r2SCAN+rVV10 gives a surface Ti atom (bonded to 5 N and H, and to C of the adsorbate; 0.1 Å below the adsorbate-free surface's top heavy atom) beside intact adsorbed GaEt3 on pristine TiN (100) facet (coverage 0.86 per nm²) a minimum Ti–N bond length of 2.04 Å, a length of the longest titanium–nitrogen bond of 2.17 Å, a r(Ti-H) of 2.20 Å and a surface–adsorbate Ti–C bond length of 2.73 Å.